With mBEEF, we obtain for TiKF2Cl2 (P4/mmm, no. 123) (remark: doubtful: it includes the strain energy of another functional's geometry) an E_form of -2.78 eV atom⁻¹. With PET-MAD-S 1.6 (machine-learned potential), we obtain for Al3InAs2Sb2 (P3m1, no. 156) a volume of 27.4 A^3/atom.